DFT results

crystal, system, theory, remark, ²⁹Si HFC A_xx (principal value of smallest magnitude) [MHz], middle principal silicon-29 HFC value by magnitude [MHz], ²⁹Si principal hyperfine coupling constant of largest magnitude [MHz]
c-silicon, "complex of substitutional Bi and substitutional Au, charge -1, spin 1/2, about C1 symmetry, nucleus: Si with 4 Si at 2.36 to 2.37 Å, 3.81 Å from the atom with the most spin, mean of 2 alike", HSE06, the isotropic part lacks core polarization, -22.7, -23.5, -34.8